Calculated properties

formula, space group, system, functional, result
VPt14Ni, P4/mmm, -, PBEsol+DMFT, largest lasting moment of a d shell in the paramagnet 0.440 μB; largest instantaneous moment of a d shell 1.911 μB
cubic Fe4MnSc, "F-43m, No. 216", "substitutional Al on the Fe site (AlFe), 1 of 16 replaced", BEEF-vdW, density of states within about 0.4 eV of the Fermi level 1.094 states/eV per atom; spin polarisation near the Fermi level -18.42 %; net spin moment of the cell 41.83 μB; largest spin moment on one atom 3.520 μB